First-principles data

formula  space group  system  method  remark  substitution energy [eV]
indium gallium aluminum nitride InGa₃Al₂N₆  Pmm2  C incorporated on the N sublattice (C_N) (site 2 of 4), on 1 of 12 sublattice sites  DFT (LDA)  doubtful: it includes the strain energy of another functional's geometry  4.3
calcium tin oxide Ca₂SnO₄  Pbam  Au incorporated on the Sn sublattice (Au_Sn), on 1 of 4 sublattice sites  DFT-PBEsol  -  5.5
intermetallic Mn₃Al₁₀  P6₃/mmc  Re incorporated on the Mn sublattice (Re_Mn), on 1 of 6 sublattice sites  PET-OMat-S (machine-learned potential)  -  0.2
vanadium nickel phosphide VNiP  P-62m  Se incorporated on the P sublattice (Se_P) (3-fold site), on 1 of 9 sublattice sites  AM05  doubtful: it includes the strain energy of another functional's geometry  2.0
scandium selenide Sc₂Se₃  C2/m  Cl incorporated on the Se sublattice (Cl_Se) (site 1 of 2), on 1 of 18 sublattice sites  PET-OMAD-S (machine-learned potential)  -  -0.5
beryllium zinc sulfide BeZnS₂  Pna2₁  Sb incorporated on the Zn sublattice (Sb_Zn), on 1 of 8 sublattice sites  DFT-r2SCAN  -  4.1
BaSr4InAl5  P-6m2  Sn substituting for Al (3-fold site), 1 in 20  r2SCAN+D3(BJ)-ATM+SOC  -  -0.9
francium cadmium selenide Fr₂CdSe₂  Ibam  Hg incorporated on the Cd sublattice (Hg_Cd), on 1 of 6 sublattice sites  DFT-HSE06  -  0.8
iron oxide Fe₃O₄  I4₁/amd  Os incorporated on the Fe sublattice (Os_Fe) (6-fold site), on 1 of 12 sublattice sites  DFT-r2SCAN  doubtful  2.4
6R-CaSi₂  -  Sr incorporated on the Ca sublattice (Sr_Ca), on 1 of 8 sublattice sites  DFT-r2SCAN  -  0.1
magnesium lead fluoride MgPbF₆  R-3  In incorporated on the Pb sublattice (In_Pb), on 1 of 4 sublattice sites  DFT-r2SCAN  -  0.7
vanadium phosphide V₃P  Pm-3n  Cl incorporated on the P sublattice (Cl_P), on 1 of 8 sublattice sites  DFT-r2SCAN  -  4.1